Computed values

- gas-phase oxidative addition Ir(C2H4)Cp + N2H4 → Ir(C2H4)(NH2)2Cp: r²SCAN-D4 on a saddle from the learned potential OrbMol-v2 (remark: not checked against measurements; DFT didn't confirm this saddle) E_el(TS) − ΣE_el(isolated reactants) for the singlet path 16.0 kJ/mol
- acetylacetone (enol) adsorbed on Si(111), with one F on each top Si atom, coverage 0.87 per nm², intact: HSE06-D3//r²SCAN+rVV10 (remark: not checked against measurements; an idealized termination) energy of adsorption, negative when adsorption is favorable -0.31 eV
- perovskite BaZrO3:N,F (1 N_O + 1 F_O per 8 f.u.), lowest arrangement found, stress-free, space group Pmm2, pseudocubic axes a ≤ b ≤ c: LDA (remark: the same calculation in PBEsol on the r2SCAN+rVV10 structure missed its lab check; its symmetry isn't settled) aa component of the electronic dielectric tensor 4.92, clamped-ion permittivity along the b axis 4.99, high-frequency dielectric constant along c 4.95
- gas-phase protolysis TaH3Cp2 + PH3 → TaH3(PH2)Cp + CpH: ωB97X-D3(BJ) length of the newly formed Ta–P bond in the first product 2.34 Å, Mayer bond order between the newly bonded Ta and P atoms in the first product 1.53, first product's Hirshfeld charge on tantalum 0.33 e, newly formed H–C bond distance in product 2 1.11 Å, Mayer bond order of the new H-C bond in the second product 0.92
- bare β-Si3N4(0001), reaction ZrCl4 → ZrCl3* + Cl* (dissociative adsorption), 1.50 nm² cell: transition-state theory on rev-vdW-DF2//r²SCAN+rVV10 (remark: r2SCAN+rVV10 missed its lab check on barriers; a higher saddle may lie on the way; other bonds change too) log10 surface reaction rate constant (s⁻¹, from the adsorbed state, 100 °C) -11.4, log10 surface reaction rate constant (s⁻¹, from the adsorbed state, 200 °C) -6.2, log10 surface reaction rate constant (s⁻¹, from the adsorbed state, 300 °C) -2.7, log10 surface reaction rate constant (s⁻¹, from the adsorbed state, 400 °C) -0.3
- anatase TiO2 (I41/amd), N on O's site, net spin 1 μB at charge +4 and 2 μB at charge +3, in a metastable form at charge +4: r²SCAN (remark: it has rearranged away from the named sites; one charge is never the lowest (negative U)) configuration-coordinate difference ΔQ between the q = +4 and q = +3 equilibrium geometries 5.11 amu^½ Å, maximum atomic displacement between charge states +4 and +3 0.88 Å
- an N vacancy near the interface of amorphous Al2O3 on amorphous Si3N4, 5.2 Å into the amorphous Si3N4 from interface 2, at a site bonded to 3 Si: r²SCAN (remark: one site in one model; the defect moves or rebonds away from this site; its rebonding leaves an atom further out short of a bond; not converged with the cell's size; the same calculation in HSE06 missed its lab check) defect level (+3/-1) above E_V of a-Si3N4 1.86 eV
- bare Mo(110) surface, band of the wag of NH2 bonded to Mo and N (one mode per cell) at the reacting site after the step N2H4 → NHNH2* + H* (N2H4 dissociates at a bond to H), 1.1 nm² cell: rev-vdW-DF2 (remark: not checked against measurements; the product may have lower forms) out-of-plane IR intensity per cell 21 km/mol
- [TiCl2(OH)3(H2O)]²⁻ in aqueous solution, distorted octahedral, doublet: ωB97M-V/SMD//B3LYP-D4 with no outer waters highest occupied orbital eigenvalue ε_H -6.979 eV, E_LUMO (possibly a diffuse state) 0.733 eV, continuum solvation free energy ΔG_solv -810.9 kJ/mol, dipole moment in the center-of-mass frame 5.92 D
- α-quartz SiO2(0001) with 9.7 F per nm², C atom (bonded to 3 H and O) of intact adsorbed MeOH, coverage 0.70 per nm²: r²SCAN ΔSCF on r²SCAN+rVV10 geometries (remark: its lab check passed, but had no case like this) E_B(C 1s) (adsorbate-free surface E_vac = 0, calibrated to one experimental line) 293.12 eV
- orthorhombic Ta3B4 (No. 71), (001) top surface, current along [100], single crystal with fully diffuse surfaces: r²SCAN + a Boltzmann size-effect model (remark: not checked against measurements; its bulk resistivity comes from a calculation that missed its lab check) square-wire resistivity at 295 K and 5 nm linewidth 24.6 μΩ-cm, square-wire resistivity at 295 K and 10 nm linewidth 15.8 μΩ-cm, square-wire resistivity at 295 K and 20 nm linewidth 11.5 μΩ-cm
- amorphous InGaZnO4 with 6.9 OH per nm², gain peak (mostly the bend of OH bonded to Ga and In; the lower in wavenumber of 2 such) in the infrared difference spectrum (after less before, reacting groups only, field normal to the surface, 20 cm-1 line width) of the step O-H* + O-WF5* → (O)2WF4* + HF (earlier: WF6 binds at O-H and loses F as HF), 1.2 nm² cell: r²SCAN+rVV10 (remark: such values missed their lab check in r2SCAN+rVV10; one small patch, and a learned potential made the glass; the product may have lower forms) harmonic frequency 1063 cm-1